Calculations on wurtzite GaN with Zn on 16.7% of the cation sites and Si on 16.7% of the cation sites ((0001) film at -2% biaxial strain, one quasi-random Ga32Zn8Si8N48 cell) with r²SCAN+rVV10 yield a mean BEC of N perpendicular to c of -2.59 e and a mean Z*zz of N (z ∥ c) of -2.74 e.
Calculations on wurtzite AlN alloyed with Zn and Hf at 8.33% and 8.33% of the cation sites, respectively (stress-free, Al40Zn4Hf4N48 SQS supercell, one configuration) with r²SCAN+rVV10 yield a mean BEC of N perpendicular to c of -2.59 e and a mean Z*zz of N (z ∥ c) of -2.79 e.
With r²SCAN+rVV10, we obtain for wurtzite AlN alloyed with Ca and Zr at 25% and 25% of the cation sites, respectively (stress-free, Al24Ca12Zr12N48 SQS supercell, one configuration) a mean BEC of N perpendicular to c of -2.84 e and a mean Z*zz of N (z ∥ c) of -2.97 e.
With r²SCAN+rVV10, we obtain for wurtzite GaN with Mg on 16.7% of the cation sites and Ti on 16.7% of the cation sites ((0001) film at -2% biaxial strain, one quasi-random Ga32Mg8Ti8N48 cell) a mean BEC of N perpendicular to c of -2.70 e and a mean Z*zz of N (z ∥ c) of -2.85 e.
With r²SCAN+rVV10, we obtain for Hf,C-codoped wurtzite Al0.75Sc0.25N with 4.17% of the cation sites occupied by Hf and 4.17% of the anion sites by C (stress-free, Al34Sc12Hf2C2N46 SQS supercell, one configuration) a mean BEC of N perpendicular to c of -2.76 e, a mean Z*zz of N (z ∥ c) of -2.90 e, a mean BEC of C perpendicular to c of -2.41 e and a mean Z*zz of C (z ∥ c) of -3.86 e.
Calculations on wurtzite GaN alloyed with Mg and Nb at 25% and 12.5% of the cation sites, respectively (stress-free, Ga30Mg12Nb6N48 SQS supercell, one configuration) with r²SCAN+rVV10 yield a mean BEC of N perpendicular to c of -2.68 e and a mean Z*zz of N (z ∥ c) of -2.84 e.
With r²SCAN+rVV10, we obtain for wurtzite GaN with Mg on 6.25% of the cation sites and Mo on 2.08% of the cation sites (stress-free, one quasi-random Ga44Mg3MoN48 cell) a mean BEC of N perpendicular to c of -2.63 e and a mean Z*zz of N (z ∥ c) of -2.78 e.
Calculations on wurtzite AlN alloyed with Li and P at 16.7% and 16.7% of the cation sites, respectively (stress-free, Al32Li8P8N48 SQS supercell, one configuration) with r²SCAN+rVV10 yield a mean BEC of N perpendicular to c of -2.49 e and a mean Z*zz of N (z ∥ c) of -2.59 e.
With r²SCAN+rVV10, we obtain for wurtzite GaN alloyed with Ca and Nb at 4.17% and 2.08% of the cation sites, respectively (stress-free, Ga45Ca2NbN48 SQS supercell, one configuration) a mean BEC of N perpendicular to c of -2.66 e and a mean Z*zz of N (z ∥ c) of -2.80 e.
Calculations on wurtzite AlN alloyed with Zn and V at 16.7% and 8.33% of the cation sites, respectively (stress-free, Al36Zn8V4N48 SQS supercell, one configuration) with r²SCAN+rVV10 (remark: the gap is narrow, which makes responses unsure) yield a mean BEC of N perpendicular to c of -2.55 e and a mean Z*zz of N (z ∥ c) of -2.75 e.
Calculations on wurtzite AlN alloyed with Mg and Zr at 16.7% and 16.7% of the cation sites, respectively ((0001) film, -3% epitaxial strain, one Al32Mg8Zr8N48 SQS supercell) with r²SCAN+rVV10 yield a mean BEC of N perpendicular to c of -2.70 e and a mean Z*zz of N (z ∥ c) of -2.82 e.
Calculations on wurtzite Al0.75Sc0.25N with Si on 2.08% of the cation sites and C on 2.08% of the anion sites (stress-free, one quasi-random Al35Sc12SiCN47 cell) with r²SCAN+rVV10 yield a mean BEC of N perpendicular to c of -2.72 e, a mean Z*zz of N (z ∥ c) of -2.88 e, a mean BEC of C perpendicular to c of -2.54 e and a mean Z*zz of C (z ∥ c) of -3.02 e.
Calculations on wurtzite AlN alloyed with Mg and Ti at 8.33% and 8.33% of the cation sites, respectively ((0001) film, +1% epitaxial strain, one Al40Mg4Ti4N48 SQS supercell) with r²SCAN+rVV10 yield a mean BEC of N perpendicular to c of -2.59 e and a mean Z*zz of N (z ∥ c) of -2.80 e.
With r²SCAN+rVV10, we obtain for wurtzite AlN alloyed with Li and V at 4.17% and 4.17% of the cation sites, respectively (stress-free, Al44Li2V2N48 SQS supercell, one configuration) a mean BEC of N perpendicular to c of -2.53 e and a mean Z*zz of N (z ∥ c) of -2.71 e.
With r²SCAN+rVV10, we obtain for wurtzite AlN alloyed with Zn and Ti at 8.33% and 8.33% of the cation sites, respectively ((0001) film, +1% epitaxial strain, one Al40Zn4Ti4N48 SQS supercell) a mean BEC of N perpendicular to c of -2.60 e and a mean Z*zz of N (z ∥ c) of -2.82 e.
With r²SCAN+rVV10, we obtain for wurtzite GaN with Li on 8.33% of the cation sites and Ta on 8.33% of the cation sites (stress-free, one quasi-random Ga40Li4Ta4N48 cell) a mean BEC of N perpendicular to c of -2.65 e and a mean Z*zz of N (z ∥ c) of -2.85 e.
With r²SCAN+rVV10, we obtain for wurtzite Ga0.75Sc0.25N with Lu on 12.5% of the cation sites (stress-free, one quasi-random Ga30Sc12Lu6N48 cell) a mean BEC of N perpendicular to c of -2.82 e and a mean Z*zz of N (z ∥ c) of -3.01 e.
Calculations on Lu-doped wurtzite Ga0.75Sc0.25N with Lu on 16.7% of cation sites (stress-free, Ga28Sc12Lu8N48 SQS supercell, one configuration) with r²SCAN+rVV10 yield a mean BEC of N perpendicular to c of -2.84 e and a mean Z*zz of N (z ∥ c) of -3.02 e.
Calculations on wurtzite AlN alloyed with Zn and Zr at 8.33% and 8.33% of the cation sites, respectively ((0001) film, -1% epitaxial strain, one Al40Zn4Zr4N48 SQS supercell) with r²SCAN+rVV10 yield a mean BEC of N perpendicular to c of -2.62 e and a mean Z*zz of N (z ∥ c) of -2.80 e.
With r²SCAN+rVV10, we obtain for wurtzite AlN alloyed with Sr and Ti at 8.33% and 8.33% of the cation sites, respectively (stress-free, Al40Sr4Ti4N48 SQS supercell, one configuration) a mean BEC of N perpendicular to c of -2.65 e and a mean Z*zz of N (z ∥ c) of -2.81 e.
Calculations on wurtzite GaN alloyed with Ca and Hf at 16.7% and 16.7% of the cation sites, respectively (stress-free, Ga32Ca8Hf8N48 SQS supercell, one configuration) with r²SCAN+rVV10 yield a mean BEC of N perpendicular to c of -2.76 e and a mean Z*zz of N (z ∥ c) of -2.89 e.
Calculations on w-Al0.75Sc0.25N with 6.25% Zr and 2.08% compensating vacancies on the cation sublattice ((0001) film, -3% epitaxial strain, one Al32Sc12Zr3N48 SQS supercell) with r²SCAN+rVV10 yield a mean BEC of N perpendicular to c of -2.76 e and a mean Z*zz of N (z ∥ c) of -2.92 e.
Calculations on wurtzite Al0.75Sc0.25N with Si on 12.5% of the cation sites and compensating vacancies on 4.17% of the cation sites (stress-free, one quasi-random Al28Sc12Si6N48 cell) with r²SCAN+rVV10 yield a mean BEC of N perpendicular to c of -2.70 e and a mean Z*zz of N (z ∥ c) of -2.84 e.
With r²SCAN+rVV10, we obtain for wurtzite Al0.67Sc0.33N with 12.5% Zn on the cation sublattice compensated by V_N on 4.17% of N sites (stress-free, Al26Sc16Zn6N46 SQS supercell, one configuration) a mean BEC of N perpendicular to c of -2.75 e and a mean Z*zz of N (z ∥ c) of -2.92 e.
With r²SCAN+rVV10, we obtain for wurtzite Al0.83Sc0.17N with Y on 12.5% of the cation sites (stress-free, one quasi-random Al34Sc8Y6N48 cell) a mean BEC of N perpendicular to c of -2.75 e and a mean Z*zz of N (z ∥ c) of -2.91 e.
Calculations on wurtzite GaN alloyed with Sr and Ge at 16.7% and 16.7% of the cation sites, respectively (stress-free, Ga32Sr8Ge8N48 SQS supercell, one configuration) with r²SCAN+rVV10 yield a mean BEC of N perpendicular to c of -2.72 e and a mean Z*zz of N (z ∥ c) of -2.79 e.
With r²SCAN+rVV10, we obtain for wurtzite AlN alloyed with Ca and Ti at 16.7% and 16.7% of the cation sites, respectively ((0001) film, -2% epitaxial strain, one Al32Ca8Ti8N48 SQS supercell) a mean BEC of N perpendicular to c of -2.71 e and a mean Z*zz of N (z ∥ c) of -2.81 e.
Calculations on wurtzite AlN with Be on 8.33% of the cation sites and Hf on 8.33% of the cation sites (stress-free, one quasi-random Al40Be4Hf4N48 cell) with r²SCAN+rVV10 yield a mean BEC of N perpendicular to c of -2.58 e and a mean Z*zz of N (z ∥ c) of -2.79 e.
Calculations on Ga-doped wurtzite Al0.67Sc0.33N with Ga on 8.33% of cation sites ((0001) film, -2% epitaxial strain, one Al28Sc16Ga4N48 SQS supercell) with r²SCAN+rVV10 yield a mean BEC of N perpendicular to c of -2.76 e and a mean Z*zz of N (z ∥ c) of -2.89 e.
Calculations on wurtzite AlN with Zn on 8.33% of the cation sites and Hf on 8.33% of the cation sites ((0001) film at -3% biaxial strain, one quasi-random Al40Zn4Hf4N48 cell) with r²SCAN+rVV10 yield a mean BEC of N perpendicular to c of -2.58 e and a mean Z*zz of N (z ∥ c) of -2.75 e.
Calculations on wurtzite GaN alloyed with Zn and Ti at 4.17% and 4.17% of the cation sites, respectively (stress-free, Ga44Zn2Ti2N48 SQS supercell, one configuration) with r²SCAN+rVV10 yield a mean BEC of N perpendicular to c of -2.65 e and a mean Z*zz of N (z ∥ c) of -2.81 e.
With r²SCAN+rVV10, we obtain for w-Al0.75Sc0.25N with 12.5% Hf and 4.17% compensating vacancies on the cation sublattice (stress-free, Al28Sc12Hf6N48 SQS supercell, one configuration) a mean BEC of N perpendicular to c of -2.79 e and a mean Z*zz of N (z ∥ c) of -3.05 e.